Simulation summary

formula & symmetry & system & functional & net spin moment of the cell [μB] & largest spin moment on one atom [μB] \\
\hline
PtCdF$_6$ & R-3 & neutral interstitial fluorine, 32-atom supercell & GGA-PBEsol & 0.996 & 0.147 \\